gas-phase dissociative ionization e⁻ + SeMe(SH) → SeMe⁺ + SH + 2 e⁻ by r2SCAN-D4//ωB97X-D3(BJ) (remark: not checked against measurements) → Eth (thermochemical, 0 K) 11.19 eV
reaction GeCl3(OH)(g) + e⁻ → GeCl3⁺(g) + OH(g) + 2e⁻ by PBE0-D3(BJ)//ωB97X-D3(BJ) (remark: not checked against measurements) → Eth (thermochemical, 0 K) 12.50 eV
VF2 + O⁻ channel of DEA to gaseous VOF2 by PBE0-D3(BJ)//ωB97X-D3(BJ) (remark: not checked against measurements) → Eth (thermochemical, 0 K) 4.17 eV
Ga(OH) + O⁻ channel of DEA to gaseous GaO(OH) by ωB97M-V//ωB97X-D3(BJ) (remark: not checked against measurements) → Eth (thermochemical, 0 K) 1.56 eV
gas-phase ion-pair formation e⁻ + BCl(OEt) → BCl⁻ + OEt⁺ (rearranged) + e⁻ by r2SCAN-D4//ωB97X-D3(BJ) (remark: not checked against measurements) → Eth (thermochemical, 0 K) 10.56 eV
the gas-phase ion-pair formation e⁻ + SiHFBr → SiFBr⁺ + H⁻ + e⁻ by CCSD(T)//ωB97X-D3(BJ) (remark: not checked against measurements) → Eth (thermochemical, 0 K) 11.03 eV
the gas-phase dissociative electron attachment e⁻ + AlMe2(nBu) → AlMe2 + nBu⁻ by CCSD(T)//ωB97X-D3(BJ) (remark: not checked against measurements) → Eth (thermochemical, 0 K) 3.36 eV
gas-phase ion-pair formation e⁻ + SnCl2(py) → SnCl2⁻ + pyridine⁺ + e⁻, py: pyridine by ωB97M-V//ωB97X-D3(BJ) (remark: not checked against measurements) → Eth (thermochemical, 0 K) 8.53 eV
gas-phase ion-pair formation e⁻ + SbH2Ph → SbH2⁻ + Ph⁺ + e⁻ by r2SCAN-D4//ωB97X-D3(BJ) (remark: not checked against measurements) → Eth (thermochemical, 0 K) 9.52 eV
the gas-phase dissociative electron attachment e⁻ + SiCpH3 → SiH3⁻ + Cp by CCSD(T)//ωB97X-D3(BJ) (remark: not checked against measurements) → Eth (thermochemical, 0 K) 1.64 eV
gas-phase dissociative electron attachment e⁻ + tBuOH → OtBu + H⁻, parent molecule: tert-butanol by CCSD(T)//ωB97X-D3(BJ) (remark: not checked against measurements) → Eth (thermochemical, 0 K) 3.80 eV
the gas-phase dissociative electron attachment e⁻ + n-C3F7 → CF3CF2CF + F⁻, parent molecule: heptafluoropropyl radical by B2GP-PLYP-D3(BJ)//ωB97X-D3(BJ) (remark: not checked against measurements) → Eth (thermochemical, 0 K) 1.47 eV